compound; method; remark; valence offset (film less substrate) [eV]; conduction offset (film less substrate) [eV]
Pmc2_1 ScAlN2(110) [wurtzite (10-10)]/P4mm BaTiO3(110) heterostructure; r2SCAN+rVV10 with HSE06 band edges; -; 2.49; 3.41
Ima2 Sr2In2O5(100)/R3m BaTiO3(11-20) heterostructure; r2SCAN+rVV10 with HSE06 band edges; -; 1.08; -0.290
Pmc2_1 AlGaN2(010) [wurtzite (10-10)]/I4_1/amd YPO4(110) heterostructure; r2SCAN+rVV10 with HSE06 band edges; -; 2.24; -1.24
R-3m MgCN2(11-20)/Pnma GeS(100) heterostructure; r2SCAN+rVV10 with HSE06 band edges; -; -0.716; 2.62
Fdd2 TiP2S6(110)/P4_2/mnm TiO2(110) heterostructure; r2SCAN+rVV10 with HSE06 band edges; -; 1.18; 0.131
R-3m Sr2NBr(0001) on R-3c Al2O3(0001); r2SCAN+rVV10 with HSE06 band edges; -; 0.843; -4.47
Pnma Bi2S3(100)/I-42d CuInS2(110) heterostructure; r2SCAN+rVV10 with HSE06 band edges; -; -0.982; -0.544
Ibam Ba2ZnSb2(110)/Fd-3m Si(111) heterostructure; r2SCAN+rVV10 with HSE06 band edges; -; 0.349; -0.152
R-3m TlSbTe2(10-14)/Pm-3m BaSnO3(100) heterostructure; r2SCAN+rVV10 with HSE06 band edges; -; 2.59; 0.118
F-43m SiGe(110)/P4/nmm ThOS(001) heterostructure; r2SCAN+rVV10 with HSE06 band edges; -; 2.01; 1.17
F-43m ZnS(110)/P2_13 FeSi(110) heterostructure; r2SCAN+rVV10 with HSE06 band edges; -; -1.22; 0.729
P6_3/mmc InSe(0001)/P4/nmm SrHCl(001) heterostructure; r2SCAN+rVV10 with HSE06 band edges; -; 1.07; -2.85
P2_1/c XeF3(10-1)/F-43m CdS(111)A heterostructure; r2SCAN+rVV10 with HSE06 band edges; -; -0.871; 1.25
Cm AlGa3N4(010) [wurtzite (11-20)] on P4/nmm WO3(001); r2SCAN+rVV10 with HSE06 band edges; -; 1.60; 3.67
I4_1/amd ZrSiO4(100)/Imma Ca3GeO(110) heterostructure; r2SCAN+rVV10 with HSE06 band edges; -; -5.02; 0.862
P-3m1 Rb2PtC2(10-10)/Ia-3 Dy2O3(110) heterostructure; r2SCAN+rVV10 with HSE06 band edges; 4f levels left out; 2.39; -1.61